DFT-PBEsol gives Sn substituting for In in Rh2InSi in P4/mmm (1 in 8) a substitution energy of 0.4 eV.